Q: What does DFT (r2SCAN) give for Ti3Ir2Pd [No. 123]?
A: The states at the Fermi level is 0.77 per eV per atom.

Task: estimate the DFT (r2SCAN) result for Y6GaAl5 [Cmmm].
Answer: states at the Fermi level 0.33 per eV per atom

Task: estimate the DFT (r2SCAN) result for MoAl5 [No. 150].
Answer: states at the Fermi level 0.21 per eV per atom

Q: What does DFT (r2SCAN) give for Sr2Zn12Al5 [R-3m]?
A: The states at the Fermi level is 0.23 per eV per atom.